1. C12H10Cu2N4O8 (P21/c): r2SCAN+rVV10 shifted to the HSE06 gap index of refraction along b at a wavelength of 589 nm 1.76, principal refractive index at 589 nm (axis inclined 18° to c) 1.82, n (λ = 589 nm, E at 43° to a) 1.96
2. H2Na4O (Pbam): r2SCAN shifted to the HSE06 gap index of refraction along a at a wavelength of 589 nm 1.69, index of refraction along b at a wavelength of 589 nm 1.71, refractive index n in the crystallographic c direction at λ = 589 nm 1.65
3. Cs3RbRu2O8 (P-3m1): r2SCAN shifted to the HSE06 gap n(E ⊥ c) at 589 nm 1.88, refractive index n in the crystallographic c direction at λ = 589 nm 1.94
4. H2PoTh (Pmmn): r2SCAN shifted to the HSE06 gap index of refraction along a at a wavelength of 589 nm 4.31, index of refraction along b at a wavelength of 589 nm 4.53, refractive index n in the crystallographic c direction at λ = 589 nm 5.65
5. Ba3Ga2O8Zr (P-3m1): r2SCAN shifted to the HSE06 gap n(E ⊥ c) at 589 nm 1.92, refractive index n in the crystallographic c direction at λ = 589 nm 1.99
6. C9H11Cl2NO2 (C2/m): r2SCAN+rVV10 shifted to the HSE06 gap index of refraction along b at a wavelength of 589 nm 1.62, refractive index nearly perpendicular to (100) at a wavelength of 589 nm 1.67, principal refractive index at 589 nm (axis inclined 10° to c) 1.78
7. zinc tetrafluoroborate (C2/c): r2SCAN+rVV10 shifted to the HSE06 gap n(589 nm) for E ⊥ bc 1.37, refractive index n in the crystallographic c direction at λ = 589 nm 1.39, index of refraction along b at a wavelength of 589 nm 1.39
8. Br2Eu7H12 (P-6): r2SCAN shifted to the HSE06 gap n(E ⊥ c) at 589 nm 2.72, refractive index n in the crystallographic c direction at λ = 589 nm 2.66
9. Ba2PbB6O12 (R-3c): r2SCAN shifted to the HSE06 gap + spin-orbit coupling n(E ⊥ c) at 589 nm 1.77, refractive index n in the crystallographic c direction at λ = 589 nm 1.70
10. LaMnPoO6 (C2/c): r2SCAN+U shifted to the HSE06 gap principal refractive index at 589 nm (axis inclined 26° to c) 2.12, n (λ = 589 nm, E at 28° to a) 2.19, index of refraction along b at a wavelength of 589 nm 2.31
11. As3BaRb (C2/m): r2SCAN+rVV10 shifted to the HSE06 gap n (λ = 589 nm, E at 3° to a) 2.62, index of refraction along b at a wavelength of 589 nm 3.14, refractive index at 589 nm nearly normal to the ab plane 3.16
12. FeMnO6Si2 (C2/c): r2SCAN+U shifted to the HSE06 gap n (λ = 589 nm, E at 14° to a) 1.74, index of refraction along b at a wavelength of 589 nm 1.75, principal refractive index at 589 nm (axis inclined 33° to c) 1.78
13. CeRb2Se6U2 (C2/m): r2SCAN+rVV10 shifted to the HSE06 gap index of refraction along b at a wavelength of 589 nm 1.88, n (λ = 589 nm, E at 4° to a) 2.11, refractive index at 589 nm nearly normal to the ab plane 2.20
14. CoO8Se2Sr (R-3): r2SCAN+U shifted to the HSE06 gap n(E ⊥ c) at 589 nm 1.88, refractive index n in the crystallographic c direction at λ = 589 nm 1.82
15. Ba3CoO4 (C2/c): r2SCAN+U shifted to the HSE06 gap n (λ = 589 nm, E at 29° to a) 2.03, principal refractive index at 589 nm (axis inclined 57° to c) 2.04, index of refraction along b at a wavelength of 589 nm 2.06
16. Ba2ClCo2F7 (P21/m): r2SCAN+U shifted to the HSE06 gap n(589 nm) for E ⊥ bc 1.60, index of refraction along b at a wavelength of 589 nm 1.61, refractive index n in the crystallographic c direction at λ = 589 nm 1.64